2H-aluminum nitride, yttrium–silicon defect pair (Y_Al–Si_Al), in the q = -1 charge state
functional: DFT (r2SCAN)
remark: such values missed their lab check
N 1s initial-state CLS (binding-energy scale, perfect-crystal reference) of one atom at a distance of 3.4 Å from the defect centre: -0.79 eV
N 1s initial-state CLS (binding-energy scale, perfect-crystal reference) of one atom at a distance of 3.5 Å from the defect centre: -1.11 eV
N 1s initial-state CLS (binding-energy scale, perfect-crystal reference) of one atom at a distance of 4.3 Å from the defect centre: -0.62 eV